Calculated properties

| formula | space group | functional | remark | enthalpy of mixing ΔH_mix from the R3m end members HgZn2S2Se and HgMg2S2Se [meV atom⁻¹] |
|---|---|---|---|---|
| HgMgZnS2Se | Pm | r2SCANh | doubtful: it includes the strain energy of another functional's geometry | 4.822 |
| Hg2MgZn3S4Se2 | Pm | rev-vdW-DF2+U | doubtful: it includes the strain energy of another functional's geometry | 5.496 |